Calculated properties

## Zr-Pt-Ag compound ZrPt2Ag [P4/mmm]
DFT-r2SCAN results
Fermi-level density of states: 0.27 per eV per atom

## Ba3Ta4O12 [Im-3m]
DFT-r2SCAN results
Fermi-level density of states: 0.18 per eV per atom

## barium nickel germanide (BaNi2Ge) [Pmmn]
DFT-r2SCAN results
Fermi-level density of states: 0.48 per eV per atom

## Ta2NbBe9 [R-3m]
DFT-r2SCAN results
Fermi-level density of states: 0.25 per eV per atom

## Y6Ge2PSe3 [C2/m]
DFT-r2SCAN results
Fermi-level density of states: 0.18 per eV per atom

## gadolinium hafnium nitride (GdHfN2) [R-3m]
DFT-r2SCAN results
Fermi-level density of states: 0.24 per eV per atom

## Ca3Fe2O7 [Cmc21]
r2SCAN+U results
Fermi-level density of states: 0.096 per eV per atom

## Sc3RuGa3Si2 [P-62m]
DFT-r2SCAN results
Fermi-level density of states: 0.23 per eV per atom

## barium silver selenide (BaAg5Se4) [Immm]
r2SCAN+rVV10 results
Fermi-level density of states: 0.40 per eV per atom

## calcium phosphide (Ca5P9) [Fdd2]
DFT-r2SCAN results
Fermi-level density of states: 0.31 per eV per atom

## ZrZn11 [I41/amd]
DFT-r2SCAN results
Fermi-level density of states: 0.23 per eV per atom

## BaAu5In2 [Pnma]
DFT-r2SCAN results
Fermi-level density of states: 0.35 per eV per atom

## V-Mo-Ru compound V2Mo3Ru [I4_1/amd]
DFT-r2SCAN results
Fermi-level density of states: 0.62 per eV per atom

## strontium gallium arsenide (Sr5Ga2As) [I4/mcm]
DFT-r2SCAN results
Fermi-level density of states: 0.42 per eV per atom

## yttrium cobalt zinc carbide (Y2CoZnC) [P4/mmm]
DFT-r2SCAN results
Fermi-level density of states: 0.51 per eV per atom

## calcium copper vanadium oxide (CaCu3V4O12) [R-3]
r2SCAN+U results
Fermi-level density of states: 0.056 per eV per atom